ZnSe (zinc monoselenide) (F-43m, no. 216), Cu_i at the core of the undissociated screw dislocation, Burgers vector 1/2⟨110⟩, line along ⟨110⟩, lowest-energy core found, one defect per 16.0 Å of dislocation line by r2SCAN meta-GGA (remark: not checked against measurements) => transition level above the bulk valence band (+1/0, at the core) 1.54 eV, transition level above the bulk valence band (0/-1, at the core) 1.63 eV
single Ti atom adsorbed at the B step edge (triangular microfacet) of Rh(111) by transition-state theory on r2SCAN+rVV10 with PBEsol's prefactor (remark: this method missed its lab check on barriers; the slab's magnetism may be an artefact) => rate per path of hopping along the step's foot (25 °C) 3.4e+09 s⁻¹, rate per path of hopping along the step's foot (100 °C) 1.1e+10 s⁻¹, rate per path of hopping along the step's foot (250 °C) 4.5e+10 s⁻¹
gaseous CoMe(CO)3, name: tricarbonyl(methyl)cobalt by binary-encounter-Bethe (BEB) theory on G0W0 levels//ωB97X-D3(BJ) (remark: not checked against measurements; a ground state's spin is unsure) => peak total electron-impact ionization cross section 16.5 Å², electron energy at the peak of the ionization cross section 94 eV
elementary step Mo((CH3)3CN)2(N(CH3)2)2(ads) → Mo((CH3)3CN)2(N(CH3)2)(ads) + N(CH3)2(ads) on NH-precovered Mo(321) (9.0 NH nm⁻²), slab area 1.67 × 10⁻¹⁴ cm² per cell by rev-vdW-DF2 (remark: this method missed its lab check on clean surfaces' barriers; the layer rearranges into a higher form than its reference, and a lower one may exist; the search may have missed a lower arrangement of the layer) => energy of the transition state less that on the clean surface, both relative to the gas 2.69 eV
Ga-substituted rutile TiO2 (8-f.u. supercell, 2 Ga_Ti, 1 oxygen vacancy), film orientation: (101), in-plane lattice: clamped to IrO2, space group: P1, configuration: lowest in energy found, axes: ideal rutile cell by DFT-LDA (remark: not checked against measurements; for one orientation of the dopants; the film keeps a shear from its dopants' order; undoped rutile TiO2 comes out much too soft; includes local shifts around the defects) => ionic polarization from formal charges 11.4 μC/cm²
wurtzite gallium mononitride, complex of an arsenic substitutional on nitrogen and a fluorine interstitial (As_N–F_i), charge 0, spin 1/2, about Cs symmetry, nucleus: N with 4 Ga at 1.92 to 1.98 Å, 3.17 Å from the atom with the most spin by HSE06 hybrid DFT (remark: this charge is never the stable one) => principal ¹⁴N hyperfine value (smallest in size) 10.9 MHz, principal ¹⁴N hyperfine value (middle in size) 11.0 MHz, principal ¹⁴N hyperfine value (largest in size) 26.8 MHz, core-polarization part of the isotropic ¹⁴N hyperfine coupling -5.22 MHz
amorphous oxide with a metal composition of In:Ga:Zn = 2:3:1, In atom (bonded to 5 O and 1 H; to 6 O without the defect; 2.06 Å from the defect) at interstitial H (charge -1; as H on metal; nearest metals In at 1.8 Å, In at 2.1 Å, Ga at 2.7 Å, Ga at 2.8 Å and In at 3.2 Å) by HSE06 on r2SCAN geometries (remark: such values missed their lab check, which had only other elements; a learned potential made the glass; the structure isn't a minimum in HSE06; usually not the lowest form at this charge; includes a lasting rearrangement of the glass) => quadrupole coupling C_Q of ¹¹⁵In 200 MHz
TaSi2 (tantalum disilicide) (P6_222, no. 180), C40 structure, (11-20)[0001] shear, all other stress components relaxed by DFT (PBEsol) => true shear stress (at 1.4% shear strain) 1.97 GPa, true shear stress (at 3.5% shear strain) 4.90 GPa, true shear stress (at 7% shear strain) 9.66 GPa, true shear stress (at 10.5% shear strain) 14.1 GPa, true shear stress (at 14% shear strain) 17.9 GPa, true shear stress (at 17.5% shear strain) 20.7 GPa
wurtzite AlN (P63mc), Hf on Al's site next to Zr on Al's site, charge +1, spin 1/2, about C1 symmetry, nucleus: Al with 4 N at 1.88 to 1.90 Å, 5.43 Å from the atom with the most spin, mean of 2 alike by HSE06 hybrid DFT (remark: the isotropic part lacks core polarization) => principal ²⁷Al hyperfine value (smallest in size) 12.1 MHz, principal ²⁷Al hyperfine value (middle in size) 12.4 MHz, principal ²⁷Al hyperfine value (largest in size) 14.4 MHz
ZB gallium monoarsenide, chromium substitutional on gallium (Cr_Ga), charge 0, spin 3/2, about C3v symmetry, nucleus: Ga with 4 As at 2.44 to 2.45 Å, 4.1 Å from the atom with the most spin, mean of 3 alike by PBEsol on HSE06 geometries (remark: the isotropic part lacks core polarization) => isotropic ⁶⁹Ga hyperfine coupling a 57.6 MHz, axial ⁶⁹Ga hyperfine coupling b (A∥ = a + 2b) 1.43 MHz
β-Si3N4(0001) with 6.0 NH2 and 6.0 NH per nm², band of the rock of NH2 bonded to Si (the 2nd highest in wavenumber of 3 such; one mode per cell) at the reacting site after the step N-H* + Hf(NEtMe)4 → N-Hf(NEtMe)3* + HNEtMe, 1.5 nm² cell by rev-vdW-DF2 (remark: not checked against measurements; the product may have lower forms) => infrared intensity (per cell, field normal to the surface) 8.4 km/mol
hydrogenated amorphous silicon, with 10% H (modelled as H12Si108), reaction Si-Si + H2S → Si-SH + H-Si of one molecule with one Si-Si bond, at the bond with the lowest transition state found by r2SCAN+rVV10 (remark: barely checked against measurements; a learned potential made the glass; probably about 0.2 eV too low, to judge by coupled cluster on molecules) => activation barrier (from the molecule's lowest state beside the bond) 0.76 eV
N diffusion into the Si/Ti-terminated Ti5Si3(0001) surface, initial state: most stable subsurface site down to 2.15 Å, final state: most stable site 2.15–4.3 Å deep, moving atom: the most weakly adsorbed of 2 N per cell (4.2 nm⁻²), others remain adsorbed by RPBE + harmonic transition-state theory on rescaled rev-vdW-DF2 geometries and vibrations (remark: not checked against measurements) => log10 of the rate constant in s⁻¹ (200 °C) -13.4, log10 of the rate constant in s⁻¹ (300 °C) -8.8, log10 of the rate constant in s⁻¹ (400 °C) -5.5
amorphous indium zinc oxide with an atomic In:Zn ratio of 5:1, O atom (bonded to 3 In and 1 Zn; to 3 In without the defect; 3.60 Å from the defect) at an O vacancy (charge +2; the missing O was bonded to 3 In; nearest metals In at 1.9 Å, In at 2.1 Å, In at 3.0 Å, In at 3.6 Å and In at 3.7 Å) by HSE06 on r2SCAN geometries (remark: such values missed their lab check; a learned potential made the glass; includes a lasting rearrangement of the glass) => quadrupole coupling C_Q of ¹⁷O 5.86 MHz
hfac adsorbed on Al/Cu-terminated θ-CuAl2(101), hfac: hexafluoroacetylacetonate by r2SCAN+rVV10//rev-vdW-DF2 (remark: the same calculation in rev-vdW-DF2 missed its lab check; the surface itself rearranges) => formation energy (against H2O(g), CH4(g), HF(g) and H2(g)) 8.07 eV
a free-standing (111) film of 6 cation layers cut from polar orthorhombic (Pca21) HfO2, polar axis c, 1×2 cell, with 2 × (OH⁻ added on the positive face and H⁺ added on the negative face), doped with 2 La for Hf and 1 O vacancy per 90 Å² cell, dopants in the outermost cation layer at the polarization's positive face by PBEsol on r2SCAN+rVV10 geometries (remark: not checked against measurements; sensitive to the arrangement of H) => change on doping in the vacuum-level step (polarization's positive face minus polarization's negative face) -0.25 eV